Formula  Space group  Case  Theory  Remark  Zr 3d initial-state CLS (binding-energy scale, perfect-crystal reference) of one atom at a distance of 3.1 Å from the defect centre [eV]
ordered Hf0.5Zr0.5O2  Pc  Hf-site Sr paired with Hf-site Y, polar orthorhombic phase, Hf and Zr in alternate (001) planes, charge -1  DFT (r2SCAN)  such values missed their lab check, which had only other elements  -0.47